{"compound": "LuIn3", "space_group": "Pm-3m", "method": "DFT-PBEsol", "mean magnitude of the group velocity on the Fermi surface [10⁵ m/s]": 7.876, "G_H [GPa]": 28.94, "polycrystalline Young's modulus (Hill) [GPa]": 75.37, "C11 [GPa]": 98.48, "C12 [GPa]": 45.86, "C44 [GPa]": 30.85}
{"compound": "rhombohedral FeCdOS", "space_group": "R3m, no. 160", "system": "uniaxially strained by -1.5% along [0001], zero transverse strain", "method": "DFT-PBEsol", "mean magnitude of the group velocity on the Fermi surface [10⁵ m/s]": 1.893, "electron spin polarization in an energy window around E_F [%]": -53.21, "largest single-site spin moment (m_max) [μB]": 3.252, "strain-induced change in total energy [meV atom⁻¹]": 1.805, "uniaxial normal stress (compression negative) [GPa]": -2.719}